amorphous SiO2 on amorphous InGaZnO4, O atom (bonded to 1 Ga at 1.83 Å, 1 Zn at 2.03 Å and 1 In at 2.15 Å; 2.7 Å from the defect's centre; 3.9 Å into the amorphous InGaZnO4 from the interface) at an O vacancy with added H (charge +3; 1.8 Å into the amorphous InGaZnO4 from the interface) in a stack by r2SCAN ΔSCF on HSE06 geometries (remark: atoms' shifts narrowly missed their lab check; one small model of the interface; includes a wider rearrangement of the stack; atoms move off their sites; the passivant doesn't stay bonded at the defect) => core-level O 1s binding-energy shift (relative to the mean line inside the amorphous InGaZnO4 without the defect) 0.49 eV
reduced-density amorphous InGaZnO4 (ρ = 4.75 g cm⁻³), O atom (of a hydroxyl; neighbours Zn at 2.08 Å (which has 4 O), In at 2.20 Å (5 O), In at 2.21 Å (6 O); H at 0.975 Å; 0.98 Å from the defect) at interstitial H (charge -1; as a hydroxyl; nearest metals In at 2.5 Å, Zn at 2.5 Å, In at 2.8 Å, Ga at 2.9 Å and In at 3.0 Å) by LAK ΔSCF on r2SCAN geometries (remark: a learned potential made the glass; metals trap two of the electrons, and in HSE06 such forms are almost never as stable as charge +1; without the cell's charged background, about 0.2 eV higher per unit of positive charge) => core-level O 1s binding-energy shift (relative to its element's mean in the defect-free film) 1.75 eV
amorphous indium gallium zinc oxide with an atomic ratio of In:Ga:Zn = 2:2:1, O atom (of a hydroxyl; neighbours Zn at 2.01 Å (which has 4 O), In at 2.14 Å (6 O), In at 2.54 Å (6 O); H at 0.981 Å; 0.98 Å from the defect) at interstitial H (charge -1; as a hydroxyl; nearest metals Zn at 2.5 Å, In at 2.7 Å, Zn at 2.7 Å, In at 3.0 Å and Ga at 3.1 Å) by r2SCAN ΔSCF (remark: a learned potential made the glass; metals trap two of the electrons, and in HSE06 such forms are almost never as stable as charge +1; without the cell's charged background, about 0.2 eV higher per unit of positive charge) => core-level O 1s binding-energy shift (relative to its element's mean in the defect-free film) 1.39 eV
H-terminated Si(100)-(2×1) (one H per dimer atom), O atom (in C3H6O2; bonded to H and C) of reacted EtCOOH (inserted into a surface Si-Si bond), at a coverage of 0.85/nm² by HSE06 ΔSCF on r2SCAN+rVV10 geometries (remark: not checked against measurements; other products may be lower) => core-level O 1s binding-energy shift (relative to O bonded to H and C in gaseous EtCOOH) -2.52 eV
AlN(0001) with three NH2 and one NH3 per four outermost Al atoms, one on each, O atom (in C2H3O2, which has no bond to the surface; bonded to C; accepting 2 H bonds from N; one of 2 alike) of reacted acetic acid (split into C2H3O2 (with no bond to the surface) and H (on N)), at a coverage of 1.00/nm² by r2SCAN ΔSCF on r2SCAN+rVV10 geometries (remark: not checked against measurements; the slab has an unscreened polarization field; other products may be lower) => core-level O 1s binding-energy shift (relative to O bonded to C in gaseous AcOH) -3.64 eV, initial-state part of the O 1s shift (relative to O bonded to C in gaseous AcOH) -2.04 eV, final-state (screening) part of the O 1s shift (relative to O bonded to C in gaseous AcOH) -1.60 eV
bare RuAl (110) substrate, O atom (bonded to C, and to 2 Al and Ru of the surface) of intact adsorbed acetone, at a coverage of 1.00/nm² by RPBE ΔSCF on r2SCAN+rVV10 geometries (remark: not checked against measurements) => core-level O 1s binding-energy shift (relative to O bonded to C in gaseous acetone, after adding the adsorbate-free surface's work function) -1.42 eV
a-Al2O3/a-SiO2 stack, O atom (bonded to 1 Si at 1.63 Å and 2 Al at 1.87 to 1.88 Å; 2.5 Å from the defect's centre; 1.1 Å into the amorphous Al2O3 from the interface) at an O vacancy with added F (charge +1; 0.3 Å into the amorphous Al2O3 from the interface) in a stack by r2SCAN ΔSCF on HSE06 geometries (remark: atoms' shifts narrowly missed their lab check; one small model of the interface; includes a wider rearrangement of the stack) => core-level O 1s binding-energy shift (relative to the same atom without the defect) 1.45 eV
amorphous indium gallium zinc oxide with an atomic ratio of In:Ga:Zn = 3:1:2, O atom (neighbours Zn at 1.94 Å (which has 3 O), Zn at 1.97 Å (4 O), Zn at 1.99 Å (4 O), Zn at 2.00 Å (4 O); 3.18 Å from the defect) at an O vacancy (charge 0; the missing O was bonded to 1 In, 1 Ga and 2 Zn; nearest metals Ga at 1.8 Å, Zn at 1.9 Å, Zn at 2.4 Å, In at 2.5 Å and In at 3.4 Å) by LAK ΔSCF on r2SCAN geometries (remark: not checked against measurements; a learned potential made the glass) => core-level O 1s binding-energy shift (relative to its element's mean in the defect-free film) 0.21 eV
sinoite (disilicon dinitride oxide), complex formed by a N vacancy and an O antisite on the N site, charge -2, atom: O with 2 Si at 1.64 to 1.71 Å, part of the defect by PBEsol ΔSCF on r2SCAN geometries (remark: such values missed their lab check) => core-level O 1s binding-energy shift (relative to the perfect crystal) -2.87 eV
Al2O3 on cation-terminated In0.5Ga0.5As(001), O atom (bonded to 3 Al at 1.77 to 2.12 Å; 2.8 Å from the defect's centre; 2.7 Å into the amorphous Al2O3 from the interface) at an O vacancy (charge 0; 3.3 Å into the amorphous Al2O3 from the interface) in a stack by HSE06 ΔSCF (remark: atoms' shifts narrowly missed their lab check; one small model of the interface; the alloy is an ordered stand-in) => core-level O 1s binding-energy shift (relative to the same atom without the defect) 0.48 eV
amorphous indium gallium zinc oxide with an atomic ratio of In:Ga:Zn = 4:1:1, O atom (of a hydroxyl; neighbours In at 2.12 Å (which has 6 O), In at 2.12 Å (5 O), In at 2.38 Å (6 O); H at 0.978 Å; 0.98 Å from the defect) at interstitial H (charge +1; as a hydroxyl; nearest metals In at 2.3 Å, In at 2.6 Å, Zn at 2.6 Å, In at 2.6 Å and In at 2.8 Å) by HSE06 ΔSCF on r2SCAN geometries (remark: a learned potential made the glass; without the cell's charged background, about 0.2 eV higher per unit of positive charge) => core-level O 1s binding-energy shift (relative to its element's mean in the defect-free film) 1.66 eV
amorphous In-Ga-Zn oxide (In:Ga:Zn = 2:1:1), O atom (of those within 4 Å) whose 1s level changes most at an O vacancy (charge 0) by r2SCAN ΔSCF (remark: not checked against measurements; a learned potential made the glass; some sites may ionize in a larger cell; some sites include a lasting rearrangement of the glass) => core-level O 1s binding-energy shift (relative to its element's mean in the defect-free film, mean over 27 sites) -0.07 eV, core-level O 1s binding-energy shift (relative to its element's mean in the defect-free film, lowest of 27 sites) -0.72 eV, core-level O 1s binding-energy shift (relative to its element's mean in the defect-free film, highest of 27 sites) 0.48 eV, scatter (1σ) of the core-level O 1s binding-energy shift (over 27 sites) 0.34 eV, core-level O 1s binding-energy shift (relative to its element's mean in the defect-free film, mean over the 4 sites where it's bonded to 2 In and 1 Ga) -0.12 eV, core-level O 1s binding-energy shift (relative to its element's mean in the defect-free film, mean over the 5 sites where it's bonded to 2 In, 1 Ga and 1 Zn) 0.10 eV
cubic diamond (carbon), complex formed by substitutional O and substitutional O, charge +2, atom: O with 3 C at 1.53 Å, part of the defect by PBEsol ΔSCF on r2SCAN geometries (remark: such values missed their lab check) => core-level O 1s binding-energy shift (relative to interstitial O at charge 0) 3.90 eV
monoclinic hafnium(IV) oxide, complex formed by an O vacancy and a C atom occupying an O lattice site, charge 0, on the O site with 3 Hf at 2.04 to 2.14 Å and the O site with 4 Hf at 2.14 to 2.25 Å, atom: O with 4 Hf at 2.03 to 2.28 Å, 4.1 Å from the defect by HSE06 ΔSCF on r2SCAN geometries (remark: such values missed their lab check) => core-level O 1s binding-energy shift (relative to the same site in the perfect crystal) 0.42 eV, core-level O 1s binding-energy shift (relative to the mean over O's sites in the perfect crystal) 0.68 eV
amorphous In-Ga-Zn oxide (In:Ga:Zn = 1:1:2), O atom (of a hydroxyl; neighbours Zn at 2.05 Å (which has 5 O), Zn at 2.06 Å (4 O), In at 2.37 Å (5 O); H at 0.966 Å; 0.97 Å from the defect) at interstitial H (charge +1; as a hydroxyl; nearest metals Zn at 2.5 Å, Zn at 2.6 Å, In at 2.8 Å, Zn at 2.8 Å and Zn at 2.9 Å) by r2SCAN ΔSCF (remark: a learned potential made the glass; without the cell's charged background, about 0.2 eV higher per unit of positive charge) => core-level O 1s binding-energy shift (relative to its element's mean in the defect-free film) 1.76 eV
adsorbate-free Ir(111), O atom (in C4MoO4; bonded to C; O-C 1.17 Å; one of 2 alike) of reacted Mo(CO)6 (split into C4MoO4 (on Ir) and 2 × CO (on Ir)), at a coverage of 0.98/nm² by RPBE ΔSCF on r2SCAN+rVV10 geometries (remark: not checked against measurements; other products may be lower) => core-level O 1s binding-energy shift (relative to O bonded to C in gaseous hexacarbonylmolybdenum, after adding the adsorbate-free surface's work function) -3.36 eV
α-cristobalite SiO2(101) surface with 4.9 single silanol groups per nm², O atom (in C4H11HfO3; bonded to C and Hf; one of 2 alike) of the adsorbed product of the step O-Hf(OEt)3* + H2O → O-Hf(OH)(OEt)2* + EtOH (earlier: Hf(OEt)4 monomer binds at O-H and loses OEt as EtOH), at a coverage of 0.61/nm² by HSE06 ΔSCF on r2SCAN+rVV10 geometries (remark: not checked against measurements; the product may have lower forms) => core-level O 1s binding-energy shift (relative to O bonded to C and Hf in gaseous Hf(OEt)4) 0.45 eV
amorphous In-Ga oxide (In:Ga = 1:2), O atom (of a hydroxyl; neighbours Ga at 1.89 Å (which has 4 O), Ga at 2.00 Å (5 O); H at 0.973 Å; 0.97 Å from the defect) at an O vacancy holding two H (charge +2; as one H on metal and a hydroxyl; the missing O was bonded to 4 Ga; nearest metals Ga at 1.8 Å, Ga at 2.0 Å, Ga at 2.2 Å, Ga at 2.2 Å and Ga at 3.3 Å) by LAK ΔSCF on r2SCAN geometries (remark: a learned potential made the glass; without the cell's charged background, about 0.2 eV higher per unit of positive charge) => core-level O 1s binding-energy shift (relative to its element's mean in the defect-free film) 2.08 eV
nitrided SiO2/Si(001), O atom (bonded to 2 Si at 1.60 to 1.68 Å with an angle of 153°; 2.5 Å from the defect's centre; 0.3 Å into the amorphous SiO2 from the interface) at a regular Si-Si bond with added H (charge -1; 1.2 Å into the Si from the interface) in a stack by HSE06 ΔSCF (remark: atoms' shifts narrowly missed their lab check; one small model of the interface; atoms move off their sites) => core-level O 1s binding-energy shift (relative to the same atom without the defect) -0.77 eV
amorphous In-Zn oxide (In:Zn = 1:2), O atom (neighbours Zn at 1.91 Å (which has 4 O), Zn at 1.94 Å (4 O), Zn at 1.97 Å (4 O), Zn at 2.01 Å (4 O)), defect-free, quenched sample 2 by r2SCAN ΔSCF (remark: not checked against measurements; a learned potential made the glass) => core-level O 1s binding-energy shift (relative to its element's mean in the defect-free film) 0.28 eV
a-Ga2O3, O atom (neighbours Ga at 1.87 Å (which has 4 O), Ga at 1.89 Å (5 O), Ga at 1.89 Å (4 O); 3.48 Å from the defect) at an O vacancy holding two H (charge 0; as two H on metals; the missing O was bonded to 3 Ga; nearest metals Ga at 1.6 Å, Ga at 1.8 Å, Ga at 2.7 Å, Ga at 2.8 Å and Ga at 3.4 Å) by LAK ΔSCF on r2SCAN geometries (remark: not checked against measurements; a learned potential made the glass) => core-level O 1s binding-energy shift (relative to its element's mean in the defect-free film) 0.97 eV
amorphous indium gallium zinc oxide with an atomic ratio of In:Ga:Zn = 3:2:1, O atom (of a hydroxyl; neighbours Ga at 2.02 Å (which has 5 O), Zn at 2.19 Å (5 O), In at 2.34 Å (4 O); H at 0.973 Å; 0.97 Å from the defect) at interstitial H (charge -1; as a hydroxyl; nearest metals Zn at 2.6 Å, Ga at 2.6 Å, In at 2.8 Å, Ga at 2.9 Å and Zn at 3.3 Å) by HSE06 ΔSCF on r2SCAN geometries (remark: a learned potential made the glass; metals trap two of the electrons, and in HSE06 such forms are almost never as stable as charge +1; includes a lasting rearrangement of the glass; without the cell's charged background, about 0.2 eV higher per unit of positive charge) => core-level O 1s binding-energy shift (relative to its element's mean in the defect-free film) 1.00 eV
amorphous In2O3, O atom (neighbours In at 2.07 Å (which has 5 O), In at 2.08 Å (6 O), In at 2.10 Å (5 O); 2.94 Å from the defect) at an O vacancy (charge +2; the missing O was bonded to 3 In; nearest metals In at 2.4 Å, In at 2.6 Å, In at 2.8 Å, In at 3.8 Å and In at 3.9 Å) by HSE06 ΔSCF on r2SCAN geometries (remark: not checked against measurements; a learned potential made the glass; without the cell's charged background, about 0.2 eV higher per unit of positive charge) => core-level O 1s binding-energy shift (relative to its element's mean in the defect-free film) 0.06 eV
amorphous indium gallium zinc oxide with an atomic ratio of In:Ga:Zn = 5:1:3, O atom (neighbours Zn at 1.84 Å (which has 4 O), In at 2.07 Å (5 O), In at 2.12 Å (5 O); 3.06 Å from the defect) at an O vacancy holding one H (charge +1; as H on metal; the missing O was bonded to 3 In and 1 Zn; nearest metals In at 1.9 Å, In at 2.5 Å, In at 2.5 Å, Zn at 2.6 Å and In at 3.3 Å) by LAK ΔSCF on r2SCAN geometries (remark: not checked against measurements; a learned potential made the glass; includes a lasting rearrangement of the glass; without the cell's charged background, about 0.2 eV higher per unit of positive charge) => core-level O 1s binding-energy shift (relative to its element's mean in the defect-free film) -0.73 eV